Compound & Symmetry & Case & Functional & Remark & Result \\
\hline
sylvanite (AgAuTe$_4$) & - & p-type carriers & HSE06 with spin–orbit coupling & - & 900 K Seebeck coefficient when doped to 1e+18 carriers per cubic centimeter -16 uV/K; 900 K Seebeck coefficient when doped to 1e+19 carriers per cubic centimeter 16 uV/K; 900 K Seebeck coefficient when doped to 1e+20 carriers per cubic centimeter 176 uV/K; 900 K Seebeck coefficient when doped to 1e+21 carriers per cubic centimeter 107 uV/K \\
Mg$_2$GeO$_4$ & Pnma & p-type carriers & HSE06 with spin–orbit coupling & - & 900 K Seebeck coefficient when doped to 1e+18 carriers per cubic centimeter 808 uV/K; 900 K Seebeck coefficient when doped to 1e+19 carriers per cubic centimeter 610 uV/K; 900 K Seebeck coefficient when doped to 1e+20 carriers per cubic centimeter 412 uV/K; 900 K Seebeck coefficient when doped to 1e+21 carriers per cubic centimeter 217 uV/K \\
InPO$_4$·H$_2$O & P$\bar{1}$ & conduction electrons & r²SCAN with spin–orbit coupling & - & 900 K Seebeck coefficient when doped to 1e+18 carriers per cubic centimeter -539 uV/K; 900 K Seebeck coefficient when doped to 1e+19 carriers per cubic centimeter -342 uV/K; 900 K Seebeck coefficient when doped to 1e+20 carriers per cubic centimeter -160 uV/K \\
NbNiAs & Pnma & p-type carriers & HSE06 with spin–orbit coupling & - & 900 K Seebeck coefficient when doped to 1e+18 carriers per cubic centimeter 3 uV/K; 900 K Seebeck coefficient when doped to 1e+19 carriers per cubic centimeter 4 uV/K; 900 K Seebeck coefficient when doped to 1e+20 carriers per cubic centimeter 10 uV/K; 900 K Seebeck coefficient when doped to 1e+21 carriers per cubic centimeter 47 uV/K \\
Cs$_2$Au$_2$SnS$_4$ & Fddd & conduction electrons & r²SCAN with spin–orbit coupling & - & 900 K Seebeck coefficient when doped to 1e+18 carriers per cubic centimeter -567 uV/K; 900 K Seebeck coefficient when doped to 1e+19 carriers per cubic centimeter -371 uV/K; 900 K Seebeck coefficient when doped to 1e+20 carriers per cubic centimeter -196 uV/K; 900 K Seebeck coefficient when doped to 1e+21 carriers per cubic centimeter -73 uV/K \\
BaAuP & P6$_3$/mmc & p-type carriers & r²SCAN with spin–orbit coupling & The undoped crystal's own electrons and holes change the coefficient by 10 μV/K or more up to 10²⁰ per cm³ at 300 K, up to 10²⁰ at 600 K and up to 10²⁰ at 900 K, and the second set's often at heavier doping and lower temperature too. Those values, of which some even have their sign reversed, hang on the overlap, and on giving electrons and holes the same relaxation time. r2SCAN can close a real gap & 900 K Seebeck coefficient when doped to 1e+18 carriers per cubic centimeter -32 uV/K; 900 K Seebeck coefficient when doped to 1e+19 carriers per cubic centimeter -30 uV/K; 900 K Seebeck coefficient when doped to 1e+20 carriers per cubic centimeter -11 uV/K; 900 K Seebeck coefficient when doped to 1e+21 carriers per cubic centimeter 69 uV/K \\
Rb$_3$PdH$_5$ & P4/mbm & conduction electrons & r²SCAN with spin–orbit coupling & - & 900 K Seebeck coefficient when doped to 1e+18 carriers per cubic centimeter -770 uV/K; 900 K Seebeck coefficient when doped to 1e+19 carriers per cubic centimeter -572 uV/K; 900 K Seebeck coefficient when doped to 1e+20 carriers per cubic centimeter -374 uV/K; 900 K Seebeck coefficient when doped to 1e+21 carriers per cubic centimeter -180 uV/K \\
BiGaO$_3$ & R3c & p-type carriers & r²SCAN with spin–orbit coupling & - & 900 K Seebeck coefficient when doped to 1e+18 carriers per cubic centimeter 859 uV/K; 900 K Seebeck coefficient when doped to 1e+19 carriers per cubic centimeter 661 uV/K; 900 K Seebeck coefficient when doped to 1e+20 carriers per cubic centimeter 462 uV/K; 900 K Seebeck coefficient when doped to 1e+21 carriers per cubic centimeter 264 uV/K \\
CuBSeS & Cc & electrons & r²SCAN with spin–orbit coupling & - & 900 K Seebeck coefficient when doped to 1e+18 carriers per cubic centimeter -575 uV/K; 900 K Seebeck coefficient when doped to 1e+19 carriers per cubic centimeter -380 uV/K; 900 K Seebeck coefficient when doped to 1e+20 carriers per cubic centimeter -211 uV/K; 900 K Seebeck coefficient when doped to 1e+21 carriers per cubic centimeter -104 uV/K \\
BaSrHfSnO$_6$ & F$\bar{4}$3m & p-type carriers & r²SCAN with spin–orbit coupling & - & 900 K Seebeck coefficient when doped to 1e+18 carriers per cubic centimeter 841 uV/K; 900 K Seebeck coefficient when doped to 1e+19 carriers per cubic centimeter 643 uV/K; 900 K Seebeck coefficient when doped to 1e+20 carriers per cubic centimeter 444 uV/K; 900 K Seebeck coefficient when doped to 1e+21 carriers per cubic centimeter 246 uV/K \\
cubic pyrochlore AgSbO$_3$ & - & conduction electrons & r²SCAN with spin–orbit coupling & The undoped crystal's own electrons and holes change the coefficient by 10 μV/K or more up to 10¹⁸ per cm³ at 900 K, and the second set's often at heavier doping and lower temperature too. Those values hang on the gap, and on giving electrons and holes the same relaxation time. r2SCAN usually makes a gap too narrow. HSE06 gives these bands a gap of 2.00 eV & 900 K Seebeck coefficient when doped to 1e+18 carriers per cubic centimeter -396 uV/K; 900 K Seebeck coefficient when doped to 1e+19 carriers per cubic centimeter -268 uV/K; 900 K Seebeck coefficient when doped to 1e+20 carriers per cubic centimeter -104 uV/K \\
monoclinic Na$_2$B$_{12}$H$_{12}$ & - & conduction electrons & HSE06 with spin–orbit coupling & - & 900 K Seebeck coefficient when doped to 1e+18 carriers per cubic centimeter -562 uV/K; 900 K Seebeck coefficient when doped to 1e+19 carriers per cubic centimeter -365 uV/K; 900 K Seebeck coefficient when doped to 1e+20 carriers per cubic centimeter -179 uV/K \\
CuGa$_5$S$_8$ & P$\bar{4}$2m & conduction electrons & HSE06 with spin–orbit coupling & - & 900 K Seebeck coefficient when doped to 1e+18 carriers per cubic centimeter -491 uV/K; 900 K Seebeck coefficient when doped to 1e+19 carriers per cubic centimeter -301 uV/K; 900 K Seebeck coefficient when doped to 1e+20 carriers per cubic centimeter -160 uV/K \\
Sr$_2$ScAlO$_5$ & Ima2 & conduction electrons & HSE06 with spin–orbit coupling & - & 900 K Seebeck coefficient when doped to 1e+18 carriers per cubic centimeter -554 uV/K; 900 K Seebeck coefficient when doped to 1e+19 carriers per cubic centimeter -357 uV/K; 900 K Seebeck coefficient when doped to 1e+20 carriers per cubic centimeter -172 uV/K \\
CuPt-ordered GaAlAs$_2$ & - & conduction electrons & HSE06 with spin–orbit coupling & - & 900 K Seebeck coefficient when doped to 1e+18 carriers per cubic centimeter -486 uV/K; 900 K Seebeck coefficient when doped to 1e+19 carriers per cubic centimeter -314 uV/K; 900 K Seebeck coefficient when doped to 1e+20 carriers per cubic centimeter -210 uV/K \\
DyCuSn & P6$_3$mc & p-type carriers & r²SCAN with spin–orbit coupling & The undoped crystal's own electrons and holes change the coefficient by 10 μV/K or more up to 10²⁰ per cm³ at 300 K, up to 10²⁰ at 600 K and up to 10²¹ at 900 K, and the second set's often at heavier doping and lower temperature too. Those values, of which some even have their sign reversed, hang on the overlap, and on giving electrons and holes the same relaxation time. r2SCAN can close a real gap. In the DFT code and without spin-orbit coupling, HSE06 gives these bands no gap & 900 K Seebeck coefficient when doped to 1e+18 carriers per cubic centimeter -31 uV/K; 900 K Seebeck coefficient when doped to 1e+19 carriers per cubic centimeter -31 uV/K; 900 K Seebeck coefficient when doped to 1e+20 carriers per cubic centimeter -29 uV/K; 900 K Seebeck coefficient when doped to 1e+21 carriers per cubic centimeter 10 uV/K \\
A-type Y$_2$O$_3$ & P$\bar{3}$m1 & conduction electrons & HSE06 with spin–orbit coupling & - & 900 K Seebeck coefficient when doped to 1e+18 carriers per cubic centimeter -710 uV/K; 900 K Seebeck coefficient when doped to 1e+19 carriers per cubic centimeter -513 uV/K; 900 K Seebeck coefficient when doped to 1e+20 carriers per cubic centimeter -321 uV/K; 900 K Seebeck coefficient when doped to 1e+21 carriers per cubic centimeter -171 uV/K \\
BaCaO2 & Pnma & p-type transport & HSE06 with spin–orbit coupling & - & 900 K Seebeck coefficient when doped to 1e+18 carriers per cubic centimeter 746 uV/K; 900 K Seebeck coefficient when doped to 1e+19 carriers per cubic centimeter 547 uV/K; 900 K Seebeck coefficient when doped to 1e+20 carriers per cubic centimeter 351 uV/K; 900 K Seebeck coefficient when doped to 1e+21 carriers per cubic centimeter 166 uV/K \\
gamma-Cd(OH)$_2$ & - & conduction electrons & HSE06 with spin–orbit coupling & - & 900 K Seebeck coefficient when doped to 1e+18 carriers per cubic centimeter -499 uV/K; 900 K Seebeck coefficient when doped to 1e+19 carriers per cubic centimeter -303 uV/K; 900 K Seebeck coefficient when doped to 1e+20 carriers per cubic centimeter -128 uV/K \\
Sr3WO6 & Cc & electrons & HSE06 & - & 900 K Seebeck coefficient when doped to 1e+18 carriers per cubic centimeter -719 uV/K; 900 K Seebeck coefficient when doped to 1e+19 carriers per cubic centimeter -521 uV/K; 900 K Seebeck coefficient when doped to 1e+20 carriers per cubic centimeter -323 uV/K; 900 K Seebeck coefficient when doped to 1e+21 carriers per cubic centimeter -123 uV/K \\
WS2 & P-6m2 & electrons & r²SCAN with spin–orbit coupling & The undoped crystal's own electrons and holes change the coefficient by 10 μV/K or more up to 10¹⁸ per cm³ at 900 K, and the second set's often at heavier doping and lower temperature too. Those values hang on the gap, and on giving electrons and holes the same relaxation time. r2SCAN usually makes a gap too narrow. HSE06 gives these bands a gap of 1.59 eV & 900 K Seebeck coefficient when doped to 1e+18 carriers per cubic centimeter -733 uV/K; 900 K Seebeck coefficient when doped to 1e+19 carriers per cubic centimeter -549 uV/K; 900 K Seebeck coefficient when doped to 1e+20 carriers per cubic centimeter -353 uV/K; 900 K Seebeck coefficient when doped to 1e+21 carriers per cubic centimeter -171 uV/K \\
Cd2Sn2Sb3P & C2 & electrons & r²SCAN with spin–orbit coupling & The undoped crystal's own electrons and holes change the coefficient by 10 μV/K or more up to 10¹⁸ per cm³ at 600 K and up to 10¹⁹ at 900 K, and the second set's often at heavier doping and lower temperature too. Those values hang on the gap, and on giving electrons and holes the same relaxation time. r2SCAN usually makes a gap too narrow. HSE06 gives these bands a gap of 0.26 eV & 900 K Seebeck coefficient when doped to 1e+18 carriers per cubic centimeter -88 uV/K; 900 K Seebeck coefficient when doped to 1e+19 carriers per cubic centimeter -149 uV/K; 900 K Seebeck coefficient when doped to 1e+20 carriers per cubic centimeter -157 uV/K \\
BaS & Pm$\bar{3}$m & conduction electrons & r²SCAN with spin–orbit coupling & - & 900 K Seebeck coefficient when doped to 1e+18 carriers per cubic centimeter -619 uV/K; 900 K Seebeck coefficient when doped to 1e+19 carriers per cubic centimeter -421 uV/K; 900 K Seebeck coefficient when doped to 1e+20 carriers per cubic centimeter -230 uV/K; 900 K Seebeck coefficient when doped to 1e+21 carriers per cubic centimeter -81 uV/K \\
antifluorite Mg$_2$Ge & Fm$\bar{3}$m & p-type carriers & r²SCAN with spin–orbit coupling & The undoped crystal's own electrons and holes change the coefficient by 10 μV/K or more up to 10¹⁹ per cm³ at 600 K and up to 10²⁰ at 900 K, and the second set's often at heavier doping and lower temperature too. Those values, of which some even have their sign reversed, hang on the gap, and on giving electrons and holes the same relaxation time. r2SCAN usually makes a gap too narrow. HSE06 gives these bands a gap of 0.44 eV & 900 K Seebeck coefficient when doped to 1e+18 carriers per cubic centimeter -23 uV/K; 900 K Seebeck coefficient when doped to 1e+19 carriers per cubic centimeter 140 uV/K; 900 K Seebeck coefficient when doped to 1e+20 carriers per cubic centimeter 280 uV/K; 900 K Seebeck coefficient when doped to 1e+21 carriers per cubic centimeter 124 uV/K \\